First-principles data

According to HSE, As1 Gd3 O7 (C2221, orthorhombic) has a computed bandgap energy of 4.03 eV. At the PBEsol+SOC level, Fe5 In4 Mn1 (P4/mmm, tetragonal) shows a DOS near EF (about ±0.2 eV) of 1.177 states/eV per atom, a largest atomic spin magnetic moment of 2.137 μ_B and a maximum absolute local orbital moment of 0.108 μ_B. According to HSE, ZnHfO3 (R3c) (remark: without LO-TO splitting) has a maximum zone-center phonon frequency (no LO-TO splitting) of 776 1/cm. At the PET-OMat-S (machine-learned potential) level, Ag2 Al4 Cu1 Pt1 (P3m1, trigonal) (remark: without LO-TO splitting) shows a maximum zone-center phonon frequency (no LO-TO splitting) of 332 1/cm. According to r2SCAN+D3(BJ), C12H12Br2Cl2AuN2 (P-1, triclinic) (ε_[100] = +2.4%, uniaxial) has a longest center-to-vertex distance in the Cl coordination polyhedron of 1.720 angstrom. At the GGA-PBEsol level, Ge2 N8 Si1 Sn3 (R3m, rhombohedral) (ε_[1-100] = +1%, uniaxial) shows a mh* (harmonic average over directions) of 0.648 m_0, a strain energy of 1.079 meV atom⁻¹ and a longitudinal stress in uniaxial tension (+) or compression (−) of 3.512 GPa. According to HSE06+D3(BJ), Cl10 H6 Pb4 Si4 (P-1, triclinic) (ε_[100] = -2.4%, uniaxial) has a CBM effective mass of 0.97 m_0. According to PBEsol+DMFT, Fe5 Mn1 Ni6 (Cmmm, orthorhombic) has a highest long-lived on-site d-electron moment in the paramagnetic (PM) phase of 3.076 μ_B and an instantaneous d-shell moment (maximum over sites) of 3.361 μ_B.